Simulation summary

When Ir4Pd2InGa5 (I4/mmm) is calculated with DFT-HSE06, the calculated band gap is 0.00 eV.
We ran DFT-PBEsol on Ti4RhPd (P4/mmm, no. 123) (biaxial ε∥ = -3%, (001) plane) and found that its calculated band gap is 0.00 eV.
When Ag2ZnBr4 (I-4) is calculated with LAK (remark: doubtful: it includes the strain energy of another functional's geometry), the E_form is -0.95 eV atom⁻¹.
We ran DFT-r2SCAN on AuBe5-type ZrNi5 (F-43m, no. 216) and found that its volume is 12.2 Å^3/atom.